Simulation summary

* In₂GaAlAsP₃ [#8]: r2SCAN+D3(BJ) calculated band-gap energy 1.49 eV
* VPd₃ [#69]: PBEsol calculated band-gap energy 0.00 eV
* Ca2Pd2CoNiP4 [C222]: BEEF-vdW calculated band-gap energy 0.00 eV
* Al₃BP₃As [#25]: r2SCAN+D3(BJ)-ATM calculated band-gap energy 1.04 eV